compound; system; method; remark; log10 of the rate constant from the adsorbed state in s⁻¹ at 250 °C
SiOCH, modeled as methylated amorphous SiO2 with 2.8 Si-CH3 and 1.4 OH per nm²; reaction AlH3(NMe3) → AlH3* + NMe3 (AlH3(NMe3) = trihydrido(trimethylamine)aluminium), 1.45 nm² cell, gas at 10 Pa; transition-state theory on optB88-vdW//r²SCAN+rVV10; "r2SCAN+rVV10 missed its lab check on sticking probabilities; one patch of a glass that a learned potential made; the saddle may be that of another motion; the slab may have a lower form; with estimated vibrations"; 3.5